Computed values

With HISS, we obtain for a (1 0 0) slab of Y2Pd2Ga (space group #127) (11.2 Å film) a density of states within about 0.2 eV of the Fermi level of 0.441 states/eV per atom.

With DFT-r2SCAN, we obtain for a (1 0 0) slab of NbNiAl2 (space group #119) (3.8 Å film) a density of states within about 0.2 eV of the Fermi level of 0.484 states/eV per atom.

Calculations on the (100) surface of RhPt2B (space group Pmmn) (4.2 Å film) with DFT-HSE06 yield a density of states within about 0.2 eV of the Fermi level of 0.562 states/eV per atom.

Calculations on a (0 1 0) slab of SrAuIn (space group #62) (7.1 Å film) with DFT-PBEsol yield a density of states within about 0.2 eV of the Fermi level of 0.815 states/eV per atom.

Calculations on a (0001) slab of RhCu3Ga3 (space group #176) (6.2 Å film) with DFT-HSE06 (remark: doubtful) yield a density of states within about 0.2 eV of the Fermi level of 0.263 states/eV per atom.

Calculations on the (11-20) surface of Ca2LaZn2Ga2 (space group R-3m) (6.6 Å film) with DFT-HSE06 yield a density of states within about 0.2 eV of the Fermi level of 0.655 states/eV per atom.

With WC, we obtain for a (1 1 0) slab of TiNi2Sn (space group #225) (4.3 Å film) a density of states within about 0.2 eV of the Fermi level of 1.010 states/eV per atom.

Calculations on the (100) surface of AgNbSe3 (space group Cmcm) (5.2 Å film) with DFT-r2SCAN yield a density of states within about 0.2 eV of the Fermi level of 0.505 states/eV per atom.

Calculations on Pt2NiSi4 (space group #166) with mBEEF yield a density of states within about 0.2 eV of the Fermi level of 0.322 states/eV per atom.

Calculations on Ca3PdGa3Ge2 (space group #189) with DFT-PBEsol yield a density of states within about 0.2 eV of the Fermi level of 0.309 states/eV per atom, a shear modulus (Hill average) of 42.81 GPa, a Young's modulus (Hill average) of 105.7 GPa, an elastic constant C11 of 105.6 GPa, an elastic constant C12 of 38.09 GPa and an elastic constant C13 of 47.23 GPa.

Calculations on a (1 1 0) slab of CaMgAuIn (space group #36) (8.2 Å film) with DFT-PBEsol (remark: doubtful) yield a density of states within about 0.2 eV of the Fermi level of 0.569 states/eV per atom.

With DFT-r2SCAN, we obtain for a (1 1 0) slab of Ti3Mo2Al (space group #123) (9.1 Å film) a density of states within about 0.2 eV of the Fermi level of 1.087 states/eV per atom.

Calculations on a (0 0 1) slab of Cu8Sn (space group #139) (7.4 Å film) with DFT-HSE06 (remark: doubtful: the k-mesh, or the interpolation on it, may be too coarse) yield a density of states within about 0.2 eV of the Fermi level of 0.150 states/eV per atom.

With DFT-HSE06, we obtain for a (1 0 0) slab of Mo3Al8 (space group #12) (9.0 Å film) a density of states within about 0.2 eV of the Fermi level of 0.340 states/eV per atom.

Calculations on a (1 0 0) slab of MgLaCu2Al (space group #119) (4.1 Å film) with DFT (LDA) (remark: doubtful) yield a density of states within about 0.2 eV of the Fermi level of 0.925 states/eV per atom.

Calculations on a (10-10) slab of Ba2YS3 (about 14 Å thick (on the ordered crystal's own axes)) with BLYP yield a density of states within about 0.2 eV of the Fermi level of 0.310 states/eV per atom.